DFT results

According to PBE+U, EuCu<sub>2</sub>Sb<sub>2</sub> (P4/nmm) has a magnetic moment per atom of 1.40 Bohr magnetons per atom.
According to PBEsol, CoFe (R-3m) has a magnetic moment per atom of 1.94 Bohr magnetons per atom. As measured, CoFe (CsCl type (B2), Pm-3m) has a saturation moment per atom of 2.35 μB (atomically ordered).
At the PBEsol level, SrCaVO<sub>4</sub> (I4mm) shows a magnetic moment per atom of 0.12 Bohr magnetons per atom.
According to r2SCAN, GeNi<sub>2</sub>O<sub>4</sub> (I-42m) has a magnetic moment per atom of 0.57 Bohr magnetons per atom.
According to r2SCAN, HfV<sub>3</sub>O<sub>8</sub> (Immm) has a magnetic moment per atom of 0.25 Bohr magnetons per atom.
At the PBE level, BaMnPb2 (I4/mmm) (remark: not the ground state) shows a magnetic moment per atom of 0.94 Bohr magnetons per atom.
According to PBE, VSiC<sub>2</sub> (P3m1) (on the lattice of NbSiC2) has a magnetic moment per atom of 0.23 Bohr magnetons per atom.
At the PBEsol level, SrRuO<sub>3</sub> (I4/mcm) (-0.8% biaxial strain in the (100) plane) shows a magnetic moment per atom of 0.34 Bohr magnetons per atom. Experiment gives unstrained SrRuO3 (orthorhombic perovskite, Pnma) a saturation moment per atom of 0.28 μB.
At the LDA level, Mn<sub>6</sub>In<sub>2</sub>CN (P4/mmm) shows a magnetic moment per atom of 0.70 Bohr magnetons per atom.
According to PBE+U, Mn<sub>3</sub>NiP<sub>4</sub>O<sub>16</sub> (Pm) has a magnetic moment per atom of 0.54 Bohr magnetons per atom.
At the HSE06 level, Mg<sub>4</sub>VN<sub>4</sub> (P-43m) shows a magnetic moment per atom of 0.11 Bohr magnetons per atom.
According to r2SCAN, CoAl (C2/m) (spins ferromagnetic) has a magnetic moment per atom of 0.38 Bohr magnetons per atom.
At the PBE0 level, MgMnTe<sub>2</sub> (P3m1) (remark: not the ground state) shows a magnetic moment per atom of 1.25 Bohr magnetons per atom.
According to optB88-vdW, Mn<sub>2</sub>Ni<sub>2</sub>N (Cmmm) has a magnetic moment per atom of 1.23 Bohr magnetons per atom.
At the PBE level, HfZrMnSi<sub>4</sub> (Cmcm) shows a magnetic moment per atom of 0.27 Bohr magnetons per atom.
According to PBE, KVS<sub>2</sub> (R3m) (on the lattice of KVSe2) has a magnetic moment per atom of 0.50 Bohr magnetons per atom.
At the PBE level, TiFeCoPt (P4mm) (+3% uniaxial strain along [110], other dimensions held) shows a magnetic moment per atom of 0.86 Bohr magnetons per atom.
According to r2SCAN+rVV10, CuFeSeTe (Pmm2) (on the lattice of MnFeSeTe) has a magnetic moment per atom of 0.90 Bohr magnetons per atom.
At the r2SCAN level, Zr<sub>2</sub>WVO<sub>8</sub> (Cmmm) (-1.5% biaxial strain in the (001) plane) shows a magnetic moment per atom of 0.25 Bohr magnetons per atom.
According to PBE, MoCrSb4 (P2) (-3% biaxial strain in the (010) plane, other dimensions held) has a magnetic moment per atom of 0.00 Bohr magnetons per atom.
According to r2SCAN, TaWRu<sub>2</sub>Co<sub>2</sub> (Imm2) has a magnetic moment per atom of 0.62 Bohr magnetons per atom.
According to r2SCAN, Sr<sub>3</sub>ZrMoO<sub>7</sub> (I4mm) has a magnetic moment per atom of 0.14 Bohr magnetons per atom.
At the rev-vdW-DF2 level, W<sub>2</sub>V<sub>2</sub>Se<sub>3</sub>Te<sub>5</sub> (P3m1) shows a magnetic moment per atom of 0.13 Bohr magnetons per atom.
At the r2SCAN level, ordered Fe<sub>2</sub>As<sub>0.5</sub>P<sub>0.5</sub> (P2<sub>1</sub>/m) (spins ferromagnetic) shows a magnetic moment per atom of 1.35 Bohr magnetons per atom.
At the mBJ level, BiFe<sub>2</sub>AlO<sub>6</sub> (R3) (+3.6% shear strain between [1-100] and [0001]) shows a magnetic moment per atom of 0.00 Bohr magnetons per atom.
At the r2SCAN level, RbFe<sub>2</sub>Bi<sub>2</sub> (I4/mmm) (spins alternating (110) planes) shows a magnetic moment per atom of 0.00 Bohr magnetons per atom.
At the r2SCAN level, MnFePd<sub>3</sub>Ni<sub>3</sub> (P-4m2) (+2% biaxial strain in the (001) plane) shows a magnetic moment per atom of 1.28 Bohr magnetons per atom.
At the PW91 level, CaCl2-type VO<sub>2</sub> shows a magnetic moment per atom of 0.33 Bohr magnetons per atom.
At the PBEsol level, ferrotapiolite (FeTa<sub>2</sub>O<sub>6</sub>) (spins alternating (001) planes) shows a magnetic moment per atom of 0.00 Bohr magnetons per atom.
At the PBE level, YMnGa (P4/nmm) shows a magnetic moment per atom of 0.78 Bohr magnetons per atom.
At the PBEsol+D3(BJ) level, LaCeO<sub>3</sub> (P3m1) (+0.8% biaxial strain in the (0001) plane) shows a magnetic moment per atom of 0.20 Bohr magnetons per atom.
According to PBE+U, NaLi3Cr2O6 (P2/c) has a magnetic moment per atom of 0.00 Bohr magnetons per atom.